Computed values

Au3GeSb2 (I4/mmm, no. 139) was studied in r²SCAN, where its average partial charge on gold by Bader partitioning equals -0.55 e, its average partial charge on germanium by Bader partitioning equals 0.50 e and its average partial charge on antimony by Bader partitioning equals 0.57 e.